DFT results

Within r²SCAN, Si-site In impurity at the basal 90° Shockley partial dislocation with C core in hexagonal CSi (P6$_{3}$mc, No. 186) (4H polytype, Burgers vector 1/3⟨1-100⟩, line along ⟨11-20⟩, glide plane (0001), core structure: glide set, with the single-period reconstruction, one defect per 12.3 Å of line) is found to have a nearest-neighbour distance of In in the bulk, charge state -1 of 2.12 Å and a net charge on the indium atom from Löwdin population analysis, for the bulk defect with total charge -1 of 0.66 e.
In replacing W at a ⟨100⟩ dislocation of edge character in cubic W (Im$\bar{3}$m, No. 229) (slip vector ⟨100⟩ on (011), line sense along ⟨011⟩, one defect per 8.9 Å of dislocation length) was studied in GGA-PBEsol, where its nearest-neighbor distance of In at the dislocation core equals 2.68 Å, its net charge of In at the dislocation core from Löwdin population analysis equals -0.74 e, its distance r from the core center, most stable site equals 1.4 Å and its excess Voronoi volume of the lowest-energy site, evaluated in the undecorated dislocation core equals 24.5 %.